{"formula": "amorphous Zr41Si11N48 with one added Y atom", "case": "relaxed from the largest voids, site-averaged", "xc": "PBEsol on r²SCAN geometries", "remark": "not checked against measurements; a learned potential made the glass; an estimate, as the glass settled further at some sites", "solution energy with bulk yttrium as the reference state [eV]": -1.48}
{"formula": "p(2×2) asymmetric-dimer model of clean Si(100)", "case": "one impact of a neutral 50 eV Kr atom, 0° off normal, aimed 0.1 Å from the uppermost Si, initial line of flight 0.10 Å from top Si and 1.82 Å from Si at depth 1.4 Å, T_sub = 0 K", "xc": "r²SCAN+rVV10 on r²SCAN geometries", "remark": "not checked against measurements; the slab is thin for this impact; not converged with the k-mesh; one trajectory, not a mean", "lasting ΔE: relaxed slab with Kr and whatever it lost, at rest, minus pristine slab and free Kr [eV]": 12.49}
{"formula": "zircon (ZrSiO4)", "case": "substitutional silver impurity at the silicon site (Ag_Si)", "xc": "r2SCAN", "remark": "this charge state isn't settled", "minimum Ag–O interatomic distance in charge state +3 [angstrom]": 1.88, "off-center displacement of Ag (charge state +3) [angstrom]": 1.22, "minimum Ag–O interatomic distance in charge state +2 [angstrom]": 1.88, "off-center displacement of Ag (charge state +2) [angstrom]": 1.10, "minimum Ag–O interatomic distance in charge state 0 [angstrom]": 1.88, "off-center displacement of Ag (charge state 0) [angstrom]": 0.52}
{"formula": "amorphous SiO2 with a surface OH density of 4.1 nm⁻²", "case": "band of the Si-O stretch of O bonded to Hf and Si (mixed with the symmetric Hf-O stretch of O bonded to Hf and Si; the higher in wavenumber of 2 such; one mode per cell) at the reacting site after the step O-H* + O-HfI3* → (O)2HfI2* + HI (earlier: HfI4 binds at O-H and loses I as HI), slab model with a cell area of 1.5 nm²", "xc": "PBEsol", "remark": "such values missed their lab check in r2SCAN+rVV10; one small patch, and a learned potential made the glass; the product may have lower forms", "ν̃_harm [cm-1]": 1053}